First-principles data

| Crystal | Symmetry | Case | Method | Remark | Result |
|---|---|---|---|---|---|
| vanadium disilicide | P6₂22 | random distribution of silicon vacancies, 5% of Si sites, equivalent to 3.2 per 100 total lattice sites | r²SCAN on PBEsol geometries | - | DOS at EF 0.47 states/(eV atom) |
| Σ59 (7-13)[11-2] symmetric tilt grain boundary in CsCl-type IrAl | - | - | DFT-PBEsol | not checked against measurements | EGB 1.570 J m-2 |
| amorphous In₂O₃ | - | O atom (bonded to 4 In; 2.69 Å from the defect) at an O vacancy holding two H (charge 0; as two H on metals; the missing O was bonded to 4 In; nearest metals In at 1.8 Å, In at 2.4 Å, In at 2.5 Å, In at 3.1 Å and In at 3.7 Å) | DFT (r2SCAN) | such values missed their lab check; a learned potential made the glass | ¹⁷O quadrupole coupling constant (C_Q) -1.49 MHz; η (EFG) 0.58 |
| (110)-cut slab of B1-AlN (Fm-3m) with 10 cationic layers and vacuum on both sides | - | clean surface | r²SCAN+rVV10 | not checked against measurements | surface formation energy (mean of both faces) 3.82 J m-2; energy above the bulk wurtzite phase (P63mc) 836.2 meV per cation; energy of the crystal that it was cut from relative to the bulk wurtzite (P63mc) phase 289.1 meV per cation; abs(E_vac(top face) − E_vac(bottom face)) 0.01 eV |
| thermal AB-cycle ALD of Mo₃Si (A = Mo(CO)₆, B = SiH₃Cl) on Si-terminated Mo₃Si(110) | - | doses: 10 Pa for 2 s then 100 Pa for 10 s, with 5 s purges | a mean-field microkinetic model on RPBE//rev-vdW-DF2 (worse than guessing on published processes) | this model missed its lab check; growth from the precursor alone may be false; the model has no sink for the precursor's carbon, so any that stays limits growth; no growth of Mo3Si; that may be false, as this functional puts deposition too far uphill | net Mo loading per cycle at T = 100 °C 0.00 atoms/nm²; net Si loading per cycle at T = 100 °C 0.00 atoms/nm²; net Mo loading per cycle at T = 200 °C 0.00 atoms/nm²; net Si loading per cycle at T = 200 °C 0.00 atoms/nm²; net Mo loading per cycle at T = 300 °C 0.00 atoms/nm²; net Si loading per cycle at T = 300 °C 0.00 atoms/nm² |
| gas-phase dissociation Mo(MeCp)(CO)2(NO) → Mo(CO)2(NO) + MeCp | - | - | B2GP-PLYP-D3(BJ)//ωB97X-D3(BJ) | not checked against measurements; the double hybrid and the other functionals disagree; spin-contaminated | D_0 6.04 eV |
| Rh | Fm-3m | O trapped at a vacancy, vacancies in equilibrium, under 1 bar each of H2O and H2, if no compound forms | PBEsol on rescaled r²SCAN geometries | not checked against measurements | log₁₀ ceq (dissolved O atoms per host atom, T = 100 °C) -56.3; log₁₀ ceq (dissolved O atoms per host atom, T = 400 °C) -31.7; log₁₀ ceq (dissolved O atoms per host atom, T = 800 °C) -20.2 |
| the aqueous cleavage of the Si-C bond of SiF3-CH(SiH3)2 (a cluster model of SiC or SiCO) by acid hydrolysis with H3O⁺ | - | 3 further explicit waters, etchant at 1 mol/L, associative path | ωB97M-V/C-PCM//B3LYP-D4 | this method missed its lab check; probably too high, as the hydronium must stay beside the bond | free energy of activation ΔG_act (25 °C, max. rise from reactants or any prior minimum) 197.4 kJ/mol; log₁₀(k_TST/s⁻¹) per bond (25 °C, [etchant] = 1 M) -21.8 |
| gaseous Se(vinyl)2 | - | name: divinylselenium | B2GP-PLYP-D3(BJ)//ωB97X-D3(BJ) | not checked against measurements; the ion is at best metastable | EA_ad -0.71 eV; vertical detachment energy of the anion 0.94 eV |
| (0001)-oriented beta-Si₃N₄ with 6.0 NH₂ plus 6.0 NH per nm² of surface | - | recoil ejection of H from the surface, outermost H atom with 1 H-N bond to the surface, recoil along the outward surface normal, 1.50 nm² cell, 0 K | DFT (r2SCAN) | on a coarse k-mesh that may miss the band edges | calculated initial band gap of the slab (before the kick) 4.03 eV |
| SiCl₄ on clean Cu(110) | - | adsorbed as the whole molecule, 0.93 per square nanometre | r²SCAN+rVV10 | at best metastable, as a reacted form is lower in r2SCAN+rVV10 | shortest bond length between an Cl atom of the adsorbate and an Cu atom of the surface 2.62 Å; largest Si-Cl bond length change upon adsorption 0.019 Å |
| α-AlF3(11-20) | - | ligand transfer F* + Si(CH3)4 → CH3* + SiF(CH3)3, which hands CH3 to a top Al atom (originally bonded to 5 F), 1.39 nm² cell | rev-vdW-DF2//r²SCAN+rVV10 | not checked against measurements | adsorption energy of the unreacted molecule (negative = exothermic) -0.51 eV; energy change of reaction, separated reactants to products after desorption 0.16 eV; energy of reaction from the isolated reactants to the adsorbed products, without desorption -0.49 eV; product desorption energy 0.66 eV |